DFT results

An In atom (bonded to 6 O; 3.04 Å from the defect) at interstitial H (charge -1; as a hydroxyl; nearest metals Zn at 2.4 Å, In at 2.5 Å, Zn at 2.8 Å, Zn at 2.8 Å and Zn at 2.9 Å) in amorphous In-Zn oxide (In:Zn = 2:1) was studied in HSE06 on r2SCAN geometries (remark: such values missed their lab check, which had only other elements; a learned potential made the glass; it may ionize in a larger cell; metals trap two of the electrons, and in HSE06 such forms are almost never as stable as charge +1; includes a lasting rearrangement of the glass), where its indium-115 quadrupolar coupling C_Q equals -232 MHz. An In atom (bonded to 6 O; 3.59 Å from the defect) at an O vacancy (charge +2; the missing O was bonded to 2 In and 2 Ga; nearest metals Ga at 2.4 Å, In at 2.5 Å, Ga at 2.6 Å, In at 2.9 Å and In at 3.6 Å) in amorphous In-Ga-Zn oxide (In:Ga:Zn = 2:3:1) was studied in HSE06 on r2SCAN geometries (remark: such values missed their lab check, which had only other elements; a learned potential made the glass; the sign means little, as η is near 1), where its indium-115 quadrupolar coupling C_Q equals -205 MHz. Within r2SCAN meta-GGA, an In atom (bonded to 5 O; 3.51 Å from the defect) at an O vacancy holding one H (charge -1; as H on metal; the missing O was bonded to 2 In and 1 Ga; nearest metals Ga at 1.8 Å, In at 2.0 Å, In at 2.4 Å, In at 3.4 Å and In at 3.5 Å) in amorphous In-Ga-O with In:Ga = 2:1 (remark: such values missed their lab check, which had only other elements; a learned potential made the glass; it may ionize in a larger cell; metals trap two of the electrons, and in HSE06 such forms are almost never as stable as charge +1; includes a lasting rearrangement of the glass) is found to have an indium-115 quadrupolar coupling C_Q of 295 MHz and a η (EFG) of 0.72. An In atom (bonded to 6 O; 2.65 Å from the defect) at interstitial H (charge +1; as a hydroxyl; nearest metals Ga at 2.4 Å, In at 2.6 Å, Zn at 2.9 Å, In at 3.1 Å and In at 3.2 Å) in amorphous In-Ga-Zn oxide (In:Ga:Zn = 5:1:6) was studied in HSE06 on r2SCAN geometries (remark: such values missed their lab check, which had only other elements; a learned potential made the glass), where its indium-115 quadrupolar coupling C_Q equals -279 MHz. An In atom (bonded to 6 O; 3.57 Å from the defect) at interstitial H (charge +1; as a hydroxyl; nearest metals Ga at 2.3 Å, Ga at 2.4 Å, Ga at 2.7 Å, Ga at 2.8 Å and In at 2.9 Å) in amorphous In-Ga oxide (In:Ga = 1:1) was studied in HSE06 on r2SCAN geometries (remark: such values missed their lab check, which had only other elements; a learned potential made the glass), where its indium-115 quadrupolar coupling C_Q equals 145 MHz. Within LAK on r2SCAN geometries, an In atom (bonded to 5 O; 3.50 Å from the defect) at interstitial H (charge -1; as H on metal; nearest metals In at 1.8 Å, Zn at 2.4 Å, Zn at 2.5 Å, In at 2.8 Å and Zn at 3.0 Å) in amorphous InGaZnO_x (In/Ga/Zn molar ratio 2/1/3) (remark: such values missed their lab check, which had only other elements; a learned potential made the glass; usually not the lowest form at this charge) is found to have an indium-115 quadrupolar coupling C_Q of -152 MHz. An In atom (bonded to 4 O at 1.99 to 2.10 Å) in amorphous InGaZnO_x (In/Ga/Zn molar ratio 2/1/2) (defect-free, quenched sample 7) was studied in LAK on r2SCAN geometries (remark: such values missed their lab check, which had only other elements; a learned potential made the glass), where its indium-115 quadrupolar coupling C_Q equals -294 MHz. Within LAK on r2SCAN geometries, an In atom (bonded to 6 O at 2.13 to 2.60 Å) in amorphous In-Ga-O with In:Ga = 1:5 (defect-free, quenched sample 6) (remark: such values missed their lab check, which had only other elements; a learned potential made the glass) is found to have an indium-115 quadrupolar coupling C_Q of -178 MHz. Within LAK on r2SCAN geometries, an In atom (bonded to 5 O at 2.08 to 2.32 Å) in amorphous InGaZnO_x (In/Ga/Zn molar ratio 1/2/1) (defect-free, quenched sample 5) (remark: such values missed their lab check, which had only other elements; a learned potential made the glass; the sign means little, as η is near 1) is found to have an indium-115 quadrupolar coupling C_Q of -188 MHz. Within HSE06 on r2SCAN geometries, an In atom (bonded to 6 O; 3.64 Å from the defect) at an O vacancy holding two H (charge +2; as one H on metal and a hydroxyl; the missing O was bonded to 2 In and 1 Zn; nearest metals Zn at 1.9 Å, In at 2.3 Å, In at 2.5 Å, Zn at 2.7 Å and In at 3.4 Å) in amorphous In-Zn oxide (In:Zn = 5:1) (remark: such values missed their lab check, which had only other elements; a learned potential made the glass) is found to have an indium-115 quadrupolar coupling C_Q of 175 MHz. Within r2SCAN meta-GGA, an In atom (bonded to 4 O and 1 H; to 4 O without the defect; 1.90 Å from the defect) at interstitial H (charge -1; as H on metal; nearest metals Zn at 1.7 Å, In at 1.9 Å, In at 2.8 Å, Zn at 2.8 Å and Zn at 2.9 Å) in amorphous In-Zn-O with In:Zn = 1:5 (remark: such values missed their lab check, which had only other elements; a learned potential made the glass; usually not the lowest form at this charge) is found to have an indium-115 quadrupolar coupling C_Q of 173 MHz and a η (EFG) of 0.31. An In atom (bonded to 6 O at 2.11 to 2.54 Å) in amorphous In-Ga-Zn oxide (In:Ga:Zn = 4:1:1) (defect-free, quenched sample 7) was studied in LAK on r2SCAN geometries (remark: such values missed their lab check, which had only other elements; a learned potential made the glass), where its indium-115 quadrupolar coupling C_Q equals 175 MHz. An In atom (bonded to 5 O; 3.98 Å from the defect) at an O vacancy with one H 2.7 Å away (charge -1; as H on metal; the missing O was bonded to 2 In and 1 Ga; the metals nearest to the vacant site are In at 1.5 Å, Ga at 1.7 Å, In at 2.9 Å, Zn at 3.2 Å and In at 3.3 Å) in amorphous InGaZnO_x (In/Ga/Zn molar ratio 3/1/1) was studied in HSE06 on r2SCAN geometries (remark: such values missed their lab check, which had only other elements; a learned potential made the glass; metals trap two of the electrons, and in HSE06 such forms are almost never as stable as charge +1; includes a lasting rearrangement of the glass), where its indium-115 quadrupolar coupling C_Q equals -253 MHz. Within r2SCAN meta-GGA, an In atom (bonded to 5 O; 2.06 Å from the defect) at an O vacancy (charge +2; the missing O was bonded to 1 In and 2 Ga; nearest metals Ga at 2.0 Å, In at 2.1 Å, In at 2.8 Å, Ga at 3.0 Å and Ga at 3.1 Å) in a-InGaZnO4 model prepared by cooling at 270 K/ps (remark: such values missed their lab check, which had only other elements; a learned potential made the glass) is found to have an indium-115 quadrupolar coupling C_Q of 251 MHz and a η (EFG) of 0.11. Within HSE06 on r2SCAN geometries, an In atom (bonded to 5 O; 3.81 Å from the defect) at an O vacancy holding two H (charge 0; as two H on metals; the missing O was bonded to 3 In and 1 Zn; nearest metals Zn at 1.9 Å, In at 2.1 Å, In at 2.2 Å, In at 2.8 Å and In at 3.0 Å) in amorphous In-Zn-O with In:Zn = 1:1 (remark: such values missed their lab check, which had only other elements; a learned potential made the glass) is found to have an indium-115 quadrupolar coupling C_Q of -204 MHz. An In atom (bonded to 6 O; 2.53 Å from the defect) at interstitial H (charge -1; as a hydroxyl; nearest metals In at 2.5 Å, In at 2.6 Å, In at 2.8 Å, In at 2.9 Å and In at 3.3 Å) in amorphous In-Zn-O with In:Zn = 1:2 was studied in HSE06 on r2SCAN geometries (remark: such values missed their lab check, which had only other elements; a learned potential made the glass; metals trap two of the electrons, and in HSE06 such forms are almost never as stable as charge +1; includes a lasting rearrangement of the glass), where its indium-115 quadrupolar coupling C_Q equals 239 MHz. Within LAK on r2SCAN geometries, an In atom (with a share of the trapped electrons; neighbours O at 2.12, 2.22 and 2.26 Å; nearest metal Zn at 3.05 Å; 1.47 Å from the defect) at an O vacancy with one H 2.8 Å away (charge -1; as H on metal; the missing O was bonded to 2 In, 1 Ga and 1 Zn; the metals nearest to the vacant site are In at 1.5 Å, In at 2.1 Å, Zn at 2.2 Å, Ga at 2.2 Å and Ga at 3.4 Å) in amorphous InGaZnO_x (In/Ga/Zn molar ratio 3/1/2) (remark: such values missed their lab check, which had only other elements; a learned potential made the glass; metals trap two of the electrons, and in HSE06 such forms are almost never as stable as charge +1) is found to have an indium-115 quadrupolar coupling C_Q of -308 MHz and a η (EFG) of 0.45. Within LAK on r2SCAN geometries, an In atom (bonded to 6 O at 2.10 to 2.34 Å) in amorphous InGaZnO_x (In/Ga/Zn molar ratio 10/1/1) (defect-free, quenched sample 7) (remark: such values missed their lab check, which had only other elements; a learned potential made the glass) is found to have an indium-115 quadrupolar coupling C_Q of 126 MHz. Within LAK on r2SCAN geometries, an In atom (bonded to 5 O at 2.09 to 2.28 Å) in amorphous In-Zn-O with In:Zn = 1:3 (defect-free, quenched sample 5) (remark: such values missed their lab check, which had only other elements; a learned potential made the glass) is found to have an indium-115 quadrupolar coupling C_Q of 165 MHz. Within r2SCAN meta-GGA, an In atom (with a share of the trapped electrons; neighbours O at 2.15, 2.26, 2.27, 2.31 and 2.49 Å; nearest metal Zn at 2.87 Å; 2.91 Å from the defect) at interstitial H (charge -1; as a hydroxyl; nearest metals Zn at 2.3 Å, Zn at 2.4 Å, In at 2.5 Å, Zn at 2.7 Å and Ga at 2.8 Å) in amorphous In-Ga-Zn oxide (In:Ga:Zn = 5:1:3) (remark: such values missed their lab check, which had only other elements; a learned potential made the glass; the structure isn't a minimum in HSE06; it may ionize in a larger cell; metals trap two of the electrons, and in HSE06 such forms are almost never as stable as charge +1; includes a lasting rearrangement of the glass; the sign means little, as η is near 1) is found to have an indium-115 quadrupolar coupling C_Q of -234 MHz and a η (EFG) of 0.99. Within LAK on r2SCAN geometries, an In atom (bonded to 6 O; to 5 O without the defect; 3.08 Å from the defect) at interstitial H (charge -1; as a hydroxyl; nearest metals Zn at 2.2 Å, Zn at 2.4 Å, Zn at 2.5 Å, In at 3.0 Å and In at 3.1 Å) in amorphous InGaZnO_x (In/Ga/Zn molar ratio 3/2/1) (remark: such values missed their lab check, which had only other elements; a learned potential made the glass; the structure isn't a minimum in HSE06; it may ionize in a larger cell; metals trap two of the electrons, and in HSE06 such forms are almost never as stable as charge +1; the sign means little, as η is near 1) is found to have an indium-115 quadrupolar coupling C_Q of 139 MHz. Within LAK on r2SCAN geometries, an In atom (bonded to 6 O; 3.78 Å from the defect) at an O vacancy holding one H (charge -1; as H on metal; the missing O was bonded to 1 In, 1 Ga and 2 Zn; nearest metals In at 2.0 Å, Zn at 2.0 Å, Zn at 2.1 Å, Ga at 2.2 Å and Zn at 3.4 Å) in amorphous InGaZnO_x (In/Ga/Zn molar ratio 1/1/2) (remark: such values missed their lab check, which had only other elements; a learned potential made the glass; metals trap two of the electrons, and in HSE06 such forms are almost never as stable as charge +1) is found to have an indium-115 quadrupolar coupling C_Q of -162 MHz. Within r2SCAN with semicore states, an In atom (bonded to 6 O at 2.09 to 2.23 Å) in am-In2O3 (defect-free, quenched sample 5) (remark: such values missed their lab check, which had only other elements; a learned potential made the glass) is found to have an indium-115 quadrupolar coupling C_Q of -142 MHz. An In atom (bonded to 5 O; to 6 O without the defect; 2.77 Å from the defect) at an O vacancy (charge 0; the missing O was bonded to 3 In and 1 Ga; nearest metals Ga at 1.8 Å, In at 2.0 Å, In at 2.0 Å, In at 2.8 Å and In at 3.6 Å) in amorphous In-Ga oxide (In:Ga = 1:2) was studied in LAK on r2SCAN geometries (remark: such values missed their lab check, which had only other elements; a learned potential made the glass), where its indium-115 quadrupolar coupling C_Q equals 261 MHz. An In atom (with a share of the trapped electrons; neighbours O at 2.12, 2.15, 2.19 and 2.23 Å; nearest metal In at 2.91 Å; 5.06 Å from the defect) at an O vacancy holding one H (charge -1; as H on metal; the missing O was bonded to 3 In and 1 Ga; nearest metals In at 1.9 Å, In at 2.0 Å, Ga at 2.1 Å, In at 2.7 Å and Ga at 3.7 Å) in amorphous In-Ga oxide (In:Ga = 3:1) was studied in LAK on r2SCAN geometries (remark: such values missed their lab check, which had only other elements; a learned potential made the glass; it may ionize in a larger cell; metals trap two of the electrons, and in HSE06 such forms are almost never as stable as charge +1), where its indium-115 quadrupolar coupling C_Q equals 267 MHz and its η (EFG) equals 0.48.